Simulation summary

Task: estimate the r²SCAN+rVV10//rev-vdW-DF2 result for the reaction MoH2(EtCp)2* + O* → MoH2(EtCp)* + cyclo[C(CH2CH3)(O)CHCHCHCH]* on Mo(110) (remark: this method puts whole depositions too far uphill).
Answer: reaction energy for separately adsorbed reactants and products 1.19 eV